DFT results

## Pca2₁ HfO2 with 12.5% Sc on cation sites, compensated by vacancies on 3.12% of O sites, (001) layer under equibiaxial strain of +2%, one Hf28Sc4O62 special quasi-random cell, domain-wall-free switching through Pbcm with oxygen displaced across the cation layers
r2SCAN+rVV10 results
remark: includes an atom's hop to another site
average anion displacement relative to the cations: 0.735 Å
effective charge of an anion over its travel: -2.07 e

## wurtzite AlN with Si on 4.17% of the cation sites and C on 4.17% of the anion sites, unstressed, one Al46Si2C2N46 SQS, uniform polarity inversion across the flat-layer hexagonal state
r2SCAN+rVV10 results
average anion displacement relative to the cations: 1.177 Å
effective charge of an anion over its travel: -3.01 e